Compound	Symmetry	Case	Method	Remark	Result
wurtzite ZnO(10-10) with a hydroxylated surface: terminal OH 3.0 nm⁻², bridging OH 3.0 nm⁻², H<sub>2</sub>O 3.0 nm⁻²	-	reaction O-H* + GaMe3 → O-GaMe2* + CH4 (first ligand exchange), periodic surface cell, 1.34 nm²	transition-state theory on ωB97M-V//r2SCAN+rVV10	r2SCAN+rVV10 missed its lab check on barriers	log10 of the rate constant of crossing the barrier in s⁻¹ (from the adsorbed state, 300 °C) 6.3; log10 of the rate constant of crossing the barrier in s⁻¹ (from the adsorbed state, 400 °C) 7.3
a-Ga-Zn-O (cation ratio Ga:Zn = 2:1)	-	Ga atom (neighbours O at 1.85, 1.92, 1.93, 1.93 and 2.07 Å; nearest metal Ga at 2.88 Å; 2.37 Å from the defect) at interstitial H (charge +1; as a hydroxyl; nearest metals Zn at 2.4 Å, Ga at 2.4 Å, Ga at 2.5 Å, Zn at 2.6 Å and Ga at 2.7 Å)	r2SCAN ΔSCF	not checked against measurements; a learned potential made the glass; without the cell's charged background, about 0.2 eV higher per unit of positive charge	core-level Ga 2p binding-energy shift (relative to its element's mean in the defect-free film) -0.03 eV
Al3 Ru2	I4/mmm	Ta replacing Al, most favorable crystallographically distinct site, rich conditions limited only by the pure elements or spontaneous vacancies, no other intermetallics or compounds included	DFT (r2SCAN)	not checked against measurements	solution energy (Ru-rich, Ta from bulk Ta) -1.49 eV; solution energy (Al-rich, Ta from bulk Ta) -0.22 eV
amorphous Y2O3	-	reaction Y-O + HCl → Y-Cl + H-O of one molecule with one Y-O bond, at one 2.19 Å bond picked for a low transition state, with the attacked Y bonded to 6 O, and the leaving O to 3 Y at angles of 113° and 124° to the bond	PBE0-D3(BJ) on r2SCAN+rVV10 geometries	the same calculation in r2SCAN+rVV10 missed its lab check on reaction energies; a learned potential made the glass; other bonds change too; the search is unsure in glasses with a metal; the molecule falls apart with no barrier; the attacked bond doesn't fully break	reaction energy (from the free gas and the empty glass, negative if favourable) -1.49 eV
hydrogen-doped α-Ga<sub>2</sub>O<sub>3</sub>, R-3c, with H substituting for 1.04% of the O atoms (6.5×10²⁰ /cm³)	-	periodically repeated neutral dopants, lattice constants fixed at the undoped r2SCAN values, no SOC	LAK on r2SCAN geometries	the same calculation in HSE06 missed its lab check	optical effective mass along c (undoped host with as many electrons in rigid bands) 0.389 m_e; optical effective mass perpendicular to c (undoped host with as many electrons in rigid bands) 0.371 m_e
4H-SiC	-	Be replacing Si adjacent to Ge replacing Si, 4H polytype, charge -1, spin 1/2, on the hexagonal site of Si and the hexagonal site of Si, about C1 symmetry, nucleus: Ge with 4 C at 1.94 to 1.98 Å, part of the defect, 4.84 Å from the atom with the most spin	DD-PBE0 on HSE06 geometries	the isotropic part lacks core polarization	isotropic ⁷³Ge hyperfine coupling a 2.56 MHz; axial ⁷³Ge hyperfine coupling b (A∥ = a + 2b) -1.54 MHz
hexagonal La<sub>2</sub>O<sub>3</sub>	-	Cr replacing La, charge +1, spin 1, about C3v symmetry, nucleus: O with 1 Cr at 1.77 Å and 3 La at 2.62 to 2.69 Å, 1.77 Å from the atom with the most spin, mean of 3 alike	r2SCAN on HSE06 geometries	in a test radical the isotropic part was over 25% off the all-electron value	isotropic ¹⁷O hyperfine coupling a -0.62 MHz; axial ¹⁷O hyperfine coupling b (A∥ = a + 2b) -6.15 MHz
a-In-Zn-O (cation ratio In:Zn = 5:1)	-	In atom (with a share of the trapped electrons; neighbours O at 2.12, 2.15 and 2.18 Å; nearest metal Zn at 2.76 Å; 1.23 Å from the defect) at an O vacancy (charge 0; the missing O was bonded to 2 In and 1 Zn; nearest metals In at 1.2 Å, In at 2.1 Å, Zn at 2.2 Å, Zn at 3.1 Å and In at 3.4 Å)	DFT (r2SCAN)	not checked against measurements; a learned potential made the glass; with the core hole its sign may differ	initial-state In 1s binding-energy shift (relative to its element's mean in the defect-free film) 0.66 eV; initial-state In 1s binding-energy shift (relative to the same atom without the defect) 0.69 eV
bare RuAl(110)	-	ordered monolayer of the amine C8H19N (R-NH2 → RNH2*, R = octyl), 5.32 molecules per nm², 2 per cell	optB88-vdW on rev-vdW-DF2 geometries	not checked against measurements; r2SCAN+rVV10's magnetism here may be an artefact	reaction energy per molecule (from the uncoated surface and the gas, negative if favourable) -1.76 eV
Mn_1 on monolayer WS<sub>2</sub>	-	-	transition-state theory on r2SCAN+rVV10	this method missed its lab check on barriers; functionals disagree on its spin	rate per path of hopping in the easiest direction (25 °C) 1.3e+10 s⁻¹; rate per path of hopping in the easiest direction (100 °C) 3.8e+10 s⁻¹; rate per path of hopping in the easiest direction (250 °C) 1.4e+11 s⁻¹
the aqueous cleavage of the Si-O bond of Si(CH3)2(OH)-OSi(OH)3 (a cluster model of a low-k organosilicate) by F⁻ with NH4⁺	-	3 further explicit waters, etchant at 1 mol/L, its parts already together, associative path	r2SCAN-D4/SMD//B3LYP-D4	this method missed its lab check	Gibbs energy barrier at 25 °C (largest rise from the reactants or any minimum reached first) 69.7 kJ/mol; log10 of the Eyring rate per bond in s⁻¹ (25 °C, 1 mol/L of preassociated etchant) 0.6
Al(CH3CH(CH2)CH3)3 adsorbed on Al/Sc-terminated Al3Sc(111) precovered with 6.9 Br per nm²	-	cell cross-section 2.03 nm^2	RPBE//rev-vdW-DF2	the same calculation in rev-vdW-DF2 missed its lab check on clean surfaces	adsorption energy (negative if bound) 0.62 eV
perovskite-type KNbO<sub>3</sub>	-	(111)-oriented film under -2% biaxial strain, space group R3m, pseudocubic setting with a ≤ b ≤ c	PBEsol on r2SCAN+rVV10 geometries	not checked against measurements	mean Born effective charge of O along a -3.15 e; mean Born effective charge of O along b -3.15 e; mean Born effective charge of O along c -3.15 e
TS1 for Si–Ge bond cleavage in SiH(GeH<sub>3</sub>)(SiH<sub>3</sub>)-GeH<sub>3</sub> (SiGe cluster model) by aqueous OH⁻	-	3 further explicit waters, etchant at 1 mol/L, associative path; at this point: Si-O forms	B3LYP-D4/C-PCM	-	Si-Ge distance (bond to the leaving group) 2.385 Å; magnitude of the imaginary frequency 115 cm-1; Si-O distance (forming bond) 2.388 Å; angle between the forming bond and the bond to the leaving group 83 degrees
a shorted capacitor of tetragonal (P4mm) PbZr0.5Ti0.5O3 (001) between Ru(0001) electrodes	-	11 cation planes thick, ending in (Zr,Ti)O2, ordered alloy, hcp Ru strained to fit the film, abrupt single-domain model	LDA on r2SCAN+rVV10 geometries	the same calculation in HSE06 missed its lab check	electron barrier (interface that the polarization points away from) 0.68 eV; electron barrier (interface that the polarization points toward) 0.42 eV; hole barrier (interface that the polarization points away from) 1.67 eV; hole barrier (interface that the polarization points toward) 1.93 eV
Ru	P6<sub>3</sub>/mmc	random distribution of Sb on the Ru sublattice, 3.1 defects per 100 lattice sites, static lattice, directionally averaged	r2SCAN + Kubo-Greenwood on PBEsol geometries	-	residual resistivity 26.6 μΩ cm; residual resistivity per defect concentration 8.5 μΩ cm per % of sites